DFT (r2SCAN) run on amorphous InGaZnO₄ cooled from the melt at 3 K/ps, In atom (bonded to 6 O at 2.09 to 2.34 Å), defect-free, quenched sample 5 (remark: such values missed their lab check, which had only other elements; a learned potential made the glass; the sign means little, as η is near 1) finished: nuclear quadrupole interaction constant C_Q(¹¹⁵In) = -108 MHz, quadrupolar asymmetry = 1